{"formula": "oxygen vacancy with an added hydrogen atom near the interface of amorphous Al₂O₃ deposited on monolayer MoS₂", "case": "1.5 Å into the amorphous Al2O3 from interface 1", "xc": "r2SCAN+rVV10", "remark": "one site in one model; includes a wider rearrangement of the stack; a lower structure may be missing; not checked against measurements", "binding energy (positive if bound) relative to interstitial H 6.5 Å into the amorphous Al2O3 (Fermi level at the CBM of monolayer MoS2) [eV]": 0.37}